DFT results

ordered SnTe0.5S0.5 [P4/mmm, #123], lattice fixed to that of Pb2TeS by rev-vdW-DF2 -> elastic constant C44 15.73 GPa, Poisson's ratio (Hill average) 0.204, longitudinal speed of sound in a polycrystal 3.527 km/s, transverse speed of sound in a polycrystal 2.151 km/s, elastic Debye temperature 222.2 K